First-principles data

1. gaseous IrCp(CO)⁺, doublet, cation of: carbonyl(cyclopentadienyl)iridium: ωB97X-D3(BJ) zero point energy (ZPE) 2.541 eV
2. gaseous ZnCl2(NMe3)⁺, doublet, in loosely held pieces, cation of: dichloro(trimethylamine)zinc: ωB97X-D3(BJ) zero point energy (ZPE) 3.332 eV
3. gaseous RuH2(PF3)4⁻, doublet, anion of: dihydridotetrakis(trifluorophosphine)ruthenium: ωB97X-D3(BJ) zero point energy (ZPE) 1.546 eV
4. gaseous AlMe2(nPr)⁺, doublet, cation of: dimethyl(propyl)aluminium: ωB97X-D3(BJ) zero point energy (ZPE) 4.450 eV
5. gaseous acnac⁺, singlet, rearranged, cation of: the neutral radical of the 4-methylamino-3-penten-2-onato ligand: ωB97X-D3(BJ) zero point energy (ZPE) 4.229 eV
6. gaseous SnH2(PMe3)⁻, doublet, in loosely held pieces, anion of: dihydrido(trimethylphosphine)tin: ωB97X-D3(BJ) zero point energy (ZPE) 3.370 eV
7. gaseous ZnMe2(OMe2), name: (dimethyl ether)dimethylzinc: ωB97X-D3(BJ) zero point energy (ZPE) 4.158 eV
8. gaseous c-C4F8O, name: octafluorotetrahydrofuran: ωB97X-D3(BJ) zero point energy (ZPE) 1.468 eV
9. gaseous YH(NHMe)2⁻, doublet, anion of: hydridobis(methylamido)yttrium: ωB97X-D3(BJ) zero point energy (ZPE) 2.959 eV
10. gaseous SnH3(tBu), name: (tert-butyl)trihydridotin: ωB97X-D3(BJ) zero point energy (ZPE) 3.866 eV
11. gaseous CClI2⁻, singlet, anion of: chlorodiiodomethyl radical: ωB97X-D3(BJ) zero point energy (ZPE) 0.124 eV
12. gaseous Ir(OMe)3, name: trimethoxoiridium: ωB97X-D3(BJ) zero point energy (ZPE) 3.451 eV
13. gaseous SnHCl3⁻, doublet, anion of: trichlorohydridotin: ωB97X-D3(BJ) zero point energy (ZPE) 0.248 eV, min. harmonic vib. freq. 6 cm^-1, largest harmonic wavenumber 1848 cm^-1
14. gaseous SiCpF⁺, doublet, cation of: (cyclopentadienyl)fluorosilicon: ωB97X-D3(BJ) zero point energy (ZPE) 2.400 eV
15. gaseous InMe(vinyl), name: methyl(vinyl)indium: ωB97X-D3(BJ) zero point energy (ZPE) 2.076 eV
16. gaseous Ru(CO)3(N2)⁺, doublet, cation of: tricarbonyl(dinitrogen)ruthenium: ωB97X-D3(BJ) zero point energy (ZPE) 0.908 eV
17. gaseous CF3CH=CHCF3, name: (E)-1,1,1,4,4,4-hexafluoro-2-butene: ωB97X-D3(BJ) zero point energy (ZPE) 1.720 eV
18. gaseous RuO2H⁺, triplet, rearranged, cation of: hydridodioxoruthenium: ωB97X-D3(BJ) zero point energy (ZPE) 0.433 eV
19. gaseous BMe2(AsH3)⁻, singlet, rearranged, anion of: (arsine)dimethylboron: ωB97X-D3(BJ) zero point energy (ZPE) 2.759 eV
20. gaseous Fe(CO)2(NO)2⁺, doublet, cation of: dicarbonyldinitrosyliron: ωB97X-D3(BJ) zero point energy (ZPE) 0.804 eV
21. gaseous PdO(OH)⁺, triplet, cation of: hydroxooxopalladium: ωB97X-D3(BJ) zero point energy (ZPE) 0.338 eV
22. gaseous Si(NH3), name: amminesilicon: ωB97X-D3(BJ) zero point energy (ZPE) 1.039 eV, min. harmonic vib. freq. 374 cm^-1, largest harmonic wavenumber 3610 cm^-1
23. gaseous LaS⁺, singlet, cation of: lanthanum monosulfide: ωB97X-D3(BJ) zero point energy (ZPE) 0.033 eV, harmonic frequency ω$_{e}$ 539 cm^-1
24. gaseous WF3(NH2), name: amidotrifluorotungsten: ωB97X-D3(BJ) zero point energy (ZPE) 0.890 eV, min. harmonic vib. freq. 60 cm^-1, largest harmonic wavenumber 3671 cm^-1
25. gaseous Zr(OtBu)4⁺, doublet, cation of: tetrakis(tert-butoxo)zirconium: ωB97X-D3(BJ) zero point energy (ZPE) 13.715 eV
26. gaseous V(SH)4, name: tetrakis(sulfanyl)vanadium: ωB97X-D3(BJ) zero point energy (ZPE) 1.031 eV
27. gaseous CoH2F, name: fluorodihydridocobalt: ωB97X-D3(BJ) (remark: a ground state's spin is unsure; a species has a lower, rearranged form) zero point energy (ZPE) 0.430 eV
28. gaseous NbI⁺, quartet, cation of: niobium monoiodide: ωB97X-D3(BJ) zero point energy (ZPE) 0.018 eV, harmonic frequency ω$_{e}$ 292 cm^-1
29. gaseous Hf(OEt)⁺, singlet, cation of: ethoxohafnium: ωB97X-D3(BJ) zero point energy (ZPE) 1.924 eV
30. gaseous Co(NH2)2⁻, triplet, anion of: diamidocobalt: ωB97X-D3(BJ) zero point energy (ZPE) 1.283 eV, min. harmonic vib. freq. 142 cm^-1, largest harmonic wavenumber 3568 cm^-1
31. gaseous Se(NMe2), name: (dimethylamido)selenium: ωB97X-D3(BJ) zero point energy (ZPE) 2.243 eV
32. gaseous TaO(OH)2, name: dihydroxooxotantalum: ωB97X-D3(BJ) zero point energy (ZPE) 0.780 eV, min. harmonic vib. freq. 61 cm^-1, largest harmonic wavenumber 3959 cm^-1